SrLa2ZnO5 [P21/c] by DFT-r2SCAN -> energy of formation -3.05 eV/atom
ZrSeF2 [#139] by r2SCAN+rVV10 -> energy of formation -3.00 eV/atom